Simulation summary

Y12Cu5Sn in Immm
functional: Meep, on r2SCAN
dense-line contrast of the mask: 94.6 %
mask's best-focus shift between two pitches: 12.3 nm

GdFe5Si3 in P4/mmm
functional: Meep, on r2SCAN
dense-line contrast of the mask: 96.9 %
mask's best-focus shift between two pitches: 5.4 nm

In₄Nd₃Ge in I4/mcm
functional: Meep, on r2SCAN
dense-line contrast of the mask: 92.3 %
mask's best-focus shift between two pitches: 14.7 nm

CeMg2Si2-type Pd₂BaAs₂
functional: Meep, on r2SCAN+rVV10
dense-line contrast of the mask: 97.6 %
mask's best-focus shift between two pitches: 6.2 nm

Ti₆Sr₂O₁₃ in C2/m
functional: Meep, on r2SCAN with the gap of HSE06
dense-line contrast of the mask: 99.9 %
mask's best-focus shift between two pitches: 9.6 nm

CdMgSi₂As₄ in I4̄
functional: Meep, on r2SCAN with the gap of HSE06
dense-line contrast of the mask: 93.1 %
mask's best-focus shift between two pitches: 8.4 nm

Bi₂RhSr in Immm
functional: Meep, on r2SCAN+rVV10
dense-line contrast of the mask: 93.9 %
mask's best-focus shift between two pitches: 10.3 nm

ordered W₀.₅Mo₀.₅ in Cmmm
functional: Meep, on r2SCAN
dense-line contrast of the mask: 90.4 %
mask's best-focus shift between two pitches: 12.5 nm

Zr₂Hf₂O in P4/mmm
functional: Meep, on r2SCAN
dense-line contrast of the mask: 93.6 %
mask's best-focus shift between two pitches: 12.1 nm

Tl5Hg2Te5 in C2/m
functional: Meep, on r2SCAN
dense-line contrast of the mask: 94.1 %
mask's best-focus shift between two pitches: 14.3 nm

Rh₃Sr₂Sb in R3̄m
functional: Meep, on r2SCAN
dense-line contrast of the mask: 96.7 %
mask's best-focus shift between two pitches: 8.0 nm

As₅Se₈ in F4̄3m
functional: Meep, on r2SCAN+rVV10
dense-line contrast of the mask: 92.4 %
mask's best-focus shift between two pitches: 14.5 nm

CuPd₅Mn₂ in I4/mmm
functional: Meep, on r2SCAN
dense-line contrast of the mask: 94.1 %
mask's best-focus shift between two pitches: 13.3 nm

InIrGd in P6̄2m
functional: Meep, on r2SCAN
dense-line contrast of the mask: 94.7 %
mask's best-focus shift between two pitches: 8.7 nm

AuYSi in P6₃/mmc
functional: Meep, on r2SCAN
dense-line contrast of the mask: 93.4 %
mask's best-focus shift between two pitches: 9.4 nm

RhNi₅Fe₆ in Cmmm
functional: Meep, on r2SCAN
dense-line contrast of the mask: 94.2 %
mask's best-focus shift between two pitches: 12.5 nm

Co₄Zr₃Ge₂Si₂ in Immm
functional: Meep, on r2SCAN
dense-line contrast of the mask: 95.3 %
mask's best-focus shift between two pitches: 5.7 nm

InCo₂Y in Pmma
functional: Meep, on r2SCAN
dense-line contrast of the mask: 93.8 %
mask's best-focus shift between two pitches: 10.7 nm

MoTa₂ in I4/mmm
functional: Meep, on r2SCAN
dense-line contrast of the mask: 89.9 %
mask's best-focus shift between two pitches: 11.4 nm

BaRhIn2 in Cmcm
functional: Meep, on r2SCAN
dense-line contrast of the mask: 94.4 %
mask's best-focus shift between two pitches: 10.6 nm